DFT (PBEsol) predicts that ⅔ H + ⅓ Br on Si(111) at +0.5% strain (remark: counted from the hydrogen-terminated face) has an induced surface stress of 0.0755 N/m.